ordered In₀.₅Al₀.₅Sb₀.₂₅As₀.₂₅P₀.₅ in Pmm2, no. 25, 1/1 superlattice
functional: LDA
bulk modulus: 68 GPa

MgSc2O4 in I4/mmm
functional: MACE-MPA-0 (machine-learned potential)
formation energy: -2.99 eV/atom

C, sheet, two layers, parallel, C over C
functional: SCAN
remark: doubtful
work function: 4.26 eV

HfZrCN in C2/m, no. 12, 1/1 superlattice
functional: WC
density of states within about 0.4 eV of the Fermi level: 0.235 states/eV per atom

ordered Al₀.₅Ga₀.₅P₀.₅As₀.₅ in P-4m2, no. 115, 4/4 superlattice
functional: PBEsol
density: 3.912 g/cm³
mean distance to the nearest neighbour: 2.394 Å
lattice constant a: 3.935 Å
lattice constant c: 22.21 Å
mean distance from Al to its 4 nearest neighbours: 2.412 Å
mean distance from Ga to its 4 nearest neighbours: 2.405 Å

Sc2O3 in P-3m1
functional: PBE
formation energy: -3.41 eV/atom
experimental value: Sc2O3 (C-type (bcc), Ia-3): formation enthalpy -1909 kJ/mol (298.15 K)

InAlO₃, ultrathin sheet, two monolayers stacked with a 180° twist, oxygen above aluminum
functional: PET-OMat-S+D3(BJ) (machine-learned potential)
binding energy of the two layers: 0.377 J/m²

Y2Ag2MgSn in P3m1, 2 + 2 superlattice
functional: PET-MAD-S 1.6 (machine-learned potential)
volume: 23.5 Å³/atom